{"formula": "freestanding 10-cation-layer (010) slab cleaved from bulk C2/m β-Ga2O3", "case": "12.2 × 3.0 × 5.8 Å cell setting, surface peroxide formed by adding 3 O per face per 69 Å² cell", "xc": "r²SCAN+rVV10", "remark": "not checked against measurements; rough", "E(triplet) − E(singlet) [eV]": 3.3}